Within WC, Hg substituting for Al in Sc3InAl2N6 (space group Pmmm) (1 in 8) (remark: doubtful) is found to have a net spin magnetisation per cell of 0.390 μ_B and a largest local magnetic moment (spin contribution) of 0.064 μ_B.

The neutral Sc vacancy (V_Sc) in ScSe (space group P6₃/mmc) (Sc-rich environment, 32 atoms per supercell) was studied in SG4 (remark: doubtful), where its formation enthalpy equals 1.24 eV.

Within r²SCAN, a neutral Ca vacancy in CaCoAsO4F (space group C2/c) (32-atom cell) is found to have a net spin magnetisation per cell of 14 μ_B and a largest local magnetic moment (spin contribution) of 2.915 μ_B.

Within LDA, Ti₅Te₄ (space group I4/m) is found to have an electronic density of states near the Fermi level (within about 0.4 eV) of 0.829 states/eV per atom.

Within rev-vdW-DF2, the (112̄0) facet of ordered Hg₀.₂₅Zn₀.₇₅S₀.₇₅Se₀.₂₅ (space group R3m) (9.8 Å slab) is found to have a computed direct gap E_g,dir of 1.417 eV.

The (101̄0) facet of UPdGa (space group P6̄2m) (5.9 Å slab) was studied in LDA, where its workfunction equals 3.42 eV.

Br substituting for Ge in pyrite-type GeN2 (space group Pa-3) (1 in 8) was studied in LDA (remark: doubtful), where its net spin magnetisation per cell equals 0.004 μ_B and its largest local magnetic moment (spin contribution) equals 0.001 μ_B.

A freestanding sheet of GeSeTe (space group P2₁/m) (1 monolayer) was studied in HSE06, where its computed direct gap E_g,dir equals 0.439 eV.

Within BEEF-vdW, the (001) facet of Hf₂TiC₂ (space group C2/m) (17.6 Å slab) is found to have a workfunction of 3.11 eV.

Within r²SCAN, a neutral O interstitial defect (Oᵢ) in Au₅Cu₇ (space group C2/m) (supercell size: 36 atoms) is found to have a maximum atomic displacement in the host lattice of 0.426 Å.

Within LDA, Ta4Ti2SnPb (space group C2) (remark: doubtful: it includes the strain energy of another functional's geometry) is found to have a heat of formation of 0.02 eV per atom.

The (112̄0) facet of Ca₂SnTe₃ (space group P3̄m1) (11.1 Å slab) was studied in HSE06, where its E_vac − E_VBM equals 4.35 eV.

Within HSE06, the (100) facet of Ca₂Al₃ (space group Fdd2) (10.1 Å slab) is found to have a workfunction of 3.07 eV.

Within r²SCAN, a film, in (001) orientation, of Pb₂RuBiO₆ (slab thickness of about 8 Å, indexed in the ordered cell, Pb atoms nearest the surface replaced with Sn) is found to have an E_vac − E_VBM of 5.21 eV.

Within rev-vdW-DF2, a sheet of PdP2S6 (space group C2) (3 layers) is found to have an E_vac − E_VBM of 6.28 eV.

The neutral Nb vacancy (V_Nb) (site 2 of 2) in ZrNb₄CrC₆ (space group P2/m) (supercell size: 24 atoms) was studied in HSE06 (remark: not the ground state), where its electronic density of states near the Fermi level (within about 0.4 eV) equals 0.210 states/eV per atom, its spin polarisation in the vicinity of the Fermi level equals 16.79 %, its net spin magnetisation per cell equals 4.118 μ_B and its largest local magnetic moment (spin contribution) equals 2.458 μ_B.

The (11-20) surface of CoCu5Al (space group R3m) (6.4 Å film) was studied in GGA-PBEsol, where its electronic density of states near the Fermi level (within about 0.2 eV) equals 0.557 states/eV per atom, its spin polarisation in the vicinity of the Fermi level equals -44.15 % and its largest local magnetic moment (spin contribution) equals 1.801 μ_B.

A neutral native Al interstitial (Alᵢ) in In₅Al₂P₄Sb₃ (space group Cm) (vs. pure elements, 42 atoms/cell) was studied in LAK (remark: doubtful: it includes the strain energy of another functional's geometry), where its formation enthalpy equals 2.98 eV.

Within MGGAC, the (100) facet of Pd₄AuIn (space group C2/m) (12.6 Å slab) is found to have an electronic density of states near the Fermi level (within about 0.2 eV) of 0.427 states/eV per atom.

C replacing As (C_As) (next to 3 Ga and 1 In) in ordered In₀.₂₅Ga₀.₇₅As₀.₇₅Sb₀.₂₅ (space group Pm) (1 out of 12) was studied in HSE06, where its computed HOMO-LUMO gap equals 0.000 eV.

Within GGA-PBEsol, the neutral Ti vacancy (V_Ti) (site 2 of 3) in ZrTi₅C₆ (space group P3̄m1) (supercell size: 48 atoms) (remark: doubtful: the cell's symmetry or starting geometry may have kept it from a lower structure) is found to have an electronic density of states near the Fermi level (within about 0.4 eV) of 0.246 states/eV per atom.

Within HSE06, Sc₃Hf₃MnTeSe (space group P6̄) is found to have a total magnetic moment per atom of 0.28 μB per atom.

Within TASK, RbNbI₂Cl₄ (space group P1̄) (remark: doubtful) is found to have an effective mass of electrons of 1.77 m_e.

Within r²SCAN, the (112̄0) facet of SrMnTeO₆ (space group P312) (5.1 Å slab) is found to have a surface energy of 1.20 J/m2.